{"formula": "the reaction 3 AlH3(N(CH3)3)(g) + MoF6(g) → Mo(s) + 3 AlHF2(g) + 3 N(CH3)3(g) + 3 H2(g)", "xc": "RPBE//rev-vdW-DF2", "remark": "this method missed its lab check, putting depositions too far uphill", "electronic reaction energy [eV]": -5.73, "reaction free energy with each gas at 1 bar (200 °C) [eV]": -9.40, "reaction free energy with each gas at 1 bar (300 °C) [eV]": -10.10, "reaction free energy with each gas at 1 bar (400 °C) [eV]": -10.80}
{"formula": "reaction Ru(C6H6)(tmm)(g) + 2 N2H4(g) → Ru(s) + C6H6(g) + 4 HCN(g) + 5 H2(g)", "case": "tmm: trimethylenemethane", "xc": "rev-vdW-DF2", "remark": "this method missed its lab check, putting depositions too far uphill", "electronic reaction energy [eV]": 3.16, "reaction free energy with each gas at 1 bar (200 °C) [eV]": -2.83, "reaction free energy with each gas at 1 bar (300 °C) [eV]": -3.80, "reaction free energy with each gas at 1 bar (400 °C) [eV]": -4.79}
{"formula": "the reaction Rh(acac)(cod)(g) + 41/6 Zn(C2H5)2(g) → Rh(s) + 41/6 Zn(g) + CH2CO(g) + 56/3 C2H4(g) + CO(g) + 16/3 H2(g)", "case": "acac: acetylacetonate, cod: 1,5-cyclooctadiene", "xc": "r²SCAN+rVV10//rev-vdW-DF2", "remark": "this method missed its lab check, putting depositions too far uphill", "electronic reaction energy [eV]": 23.64, "reaction free energy with each gas at 1 bar (200 °C) [eV]": 5.20, "reaction free energy with each gas at 1 bar (300 °C) [eV]": 1.81, "reaction free energy with each gas at 1 bar (400 °C) [eV]": -1.55}
{"formula": "reaction Ir(acac)3(g) + 5/8 chd(g) → Ir(s) + 9/8 C6H6(g) + 29/8 CH3CHO(g) + 19/8 CH2CO(g)", "case": "acac: acetylacetonate, chd: 1,3-cyclohexadiene", "xc": "r²SCAN+rVV10//rev-vdW-DF2", "remark": "this method missed its lab check, putting depositions too far uphill", "electronic reaction energy [eV]": 4.83, "reaction free energy with each gas at 1 bar (200 °C) [eV]": -0.37, "reaction free energy with each gas at 1 bar (300 °C) [eV]": -1.33, "reaction free energy with each gas at 1 bar (400 °C) [eV]": -2.27}